DFT results

formula & system & functional & lowest Hirshfeld spin population on one carbonyl ligand & highest Hirshfeld spin population on one carbonyl ligand \\
\hline
gaseous Fe(chd)(CO)3⁺ & doublet, cation of: tricarbonyl(1,3-cyclohexadiene)iron & ωB97X-D3(BJ) & 0.00 & 0.03 \\